First-principles data

We ran DFT-PBEsol on Fe6CoPt2Ni (P4mm) (at 7.5 GPa) and found that its calculated band gap is 0.0 eV.